First-principles data

ZB indium(III) phosphide, Cl(P), charge +2, atom: P with 4 In at 2.51 to 2.59 Å, 4.2 Å from the defect; DFT (r2SCAN); Bader charge of P (ground state) -0.81 e; change in the Bader charge of P (from the perfect crystal) 0.01 e